First-principles data

With r2SCAN meta-GGA, we obtain for Ni56Ir28P16 metallic glass (remark: a learned potential made the glass; not converged) a S(300 K) of 2.3 μV K⁻¹.

With r2SCAN meta-GGA, we obtain for Cu59Pd13Zr7B21 metallic glass (remark: a learned potential made the glass; not converged) a S(300 K) of 3.1 μV K⁻¹.

With r2SCAN meta-GGA, we obtain for amorphous Ca70Zr20La10 (remark: a learned potential made the glass; the alloy has partly unmixed; some cells are partly ordered; not converged) a S(300 K) of 2.4 μV K⁻¹.

With r2SCAN meta-GGA, we obtain for Ti60Ta20Zr20 metallic glass (at.%) (remark: a learned potential made the glass; some cells are partly ordered; not converged) a S(300 K) of 3.1 μV K⁻¹.

With r2SCAN meta-GGA, we obtain for a-Zr62N38 (remark: a learned potential made the glass; some cells are partly ordered; not converged) a S(300 K) of 1.5 μV K⁻¹.

Calculations on amorphous W64Ta24Cu12 with r2SCAN meta-GGA (remark: a learned potential made the glass; not converged) yield a S(300 K) of 3.6 μV K⁻¹.

Calculations on Ta50Y50 metallic glass (at.%) with r2SCAN meta-GGA (remark: a learned potential made the glass; not converged) yield a S(300 K) of 2.5 μV K⁻¹.

Calculations on Ni64Ir18P18 metallic glass with r2SCAN meta-GGA (remark: a learned potential made the glass; not converged) yield a S(300 K) of 1.5 μV K⁻¹.

With r2SCAN meta-GGA, we obtain for a-W72Y15N13 (remark: a learned potential made the glass; the alloy has partly unmixed; not converged) a S(300 K) of -1.8 μV K⁻¹.

Calculations on amorphous Mo72Ti16Ta12 with r2SCAN meta-GGA (remark: a learned potential made the glass; some cells are partly ordered; not converged) yield a S(300 K) of 1.3 μV K⁻¹.

Calculations on Ti40Al35C25 metallic glass with r2SCAN meta-GGA (remark: a learned potential made the glass; not converged) yield a S(300 K) of 2.2 μV K⁻¹.

Calculations on Cu58Mo42 metallic glass with r2SCAN meta-GGA (remark: a learned potential made the glass; the alloy has partly unmixed; some cells are partly ordered; not converged) yield a S(300 K) of -0.6 μV K⁻¹.

Calculations on W50Mo31Si19 metallic glass with r2SCAN meta-GGA (remark: a learned potential made the glass; not converged) yield a S(300 K) of -0.2 μV K⁻¹.

With r2SCAN meta-GGA, we obtain for W80Mo20 metallic glass (at.%) (remark: a learned potential made the glass; some cells are partly ordered; not converged) a S(300 K) of 1.5 μV K⁻¹.

Calculations on Ca70Mg30 metallic glass (at.%) with r2SCAN meta-GGA (remark: a learned potential made the glass; not converged) yield a S(300 K) of 5.7 μV K⁻¹.

Calculations on amorphous Zr45Si29Ti20Mo6 with r2SCAN meta-GGA (remark: a learned potential made the glass; not converged) yield a S(300 K) of 2.2 μV K⁻¹.

With r2SCAN meta-GGA, we obtain for Zr63Ti37 metallic glass (remark: a learned potential made the glass; some cells are partly ordered; not converged) a S(300 K) of 1.4 μV K⁻¹.

Calculations on Zr54Cu46 metallic glass with r2SCAN meta-GGA (remark: a learned potential made the glass; not converged) yield a S(300 K) of 1.7 μV K⁻¹.

Calculations on amorphous Ca70Mg20La10 with r2SCAN meta-GGA (remark: a learned potential made the glass; not converged) yield a S(300 K) of 2.5 μV K⁻¹.

Calculations on a-Ni53Ir29Si5N13 with r2SCAN meta-GGA (remark: a learned potential made the glass; not converged) yield a S(300 K) of 1.6 μV K⁻¹.

Calculations on Zr73Si27 metallic glass with r2SCAN meta-GGA (remark: a learned potential made the glass; not converged) yield a S(300 K) of 1.9 μV K⁻¹.

With r2SCAN meta-GGA, we obtain for a-Ti55Zr14Y12N19 (remark: a learned potential made the glass; some cells are partly ordered; not converged) a S(300 K) of 1.3 μV K⁻¹.

With r2SCAN meta-GGA, we obtain for Zr74Ir26 metallic glass (remark: a learned potential made the glass; not converged) a S(300 K) of 3.2 μV K⁻¹.

With r2SCAN meta-GGA, we obtain for Ni50Zr50 metallic glass (at.%) (remark: a learned potential made the glass; not converged) a S(300 K) of 2.3 μV K⁻¹.

With r2SCAN meta-GGA, we obtain for a-W50Si20N30 (at.%) (remark: a learned potential made the glass; not converged) a S(300 K) of 2.0 μV K⁻¹.

Calculations on a-Zr50Ta10N40 (at.%) with r2SCAN meta-GGA (remark: a learned potential made the glass; some cells are partly ordered; not converged) yield a S(300 K) of 0.8 μV K⁻¹.

Calculations on amorphous Mo59Nb25Ti16 with r2SCAN meta-GGA (remark: a learned potential made the glass; some cells are partly ordered; not converged) yield a S(300 K) of 2.7 μV K⁻¹.

With r2SCAN meta-GGA, we obtain for amorphous Ni59Ti25Nb9Zr7 (remark: a learned potential made the glass; not converged) a S(300 K) of 2.7 μV K⁻¹.

With r2SCAN meta-GGA, we obtain for Cu71Zr29 metallic glass (remark: a learned potential made the glass; not converged) a S(300 K) of 1.9 μV K⁻¹.

With r2SCAN meta-GGA, we obtain for Zr53Hf34P13 metallic glass (remark: a learned potential made the glass; some cells are partly ordered; not converged) a S(300 K) of 2.0 μV K⁻¹.

Calculations on Ni50Ta15B35 metallic glass with r2SCAN meta-GGA (remark: a learned potential made the glass; not converged) yield a S(300 K) of 2.1 μV K⁻¹.

Calculations on Ca70Zr20Mg5P5 metallic glass with r2SCAN meta-GGA (remark: a learned potential made the glass; the alloy has partly unmixed; not converged) yield a S(300 K) of 3.5 μV K⁻¹.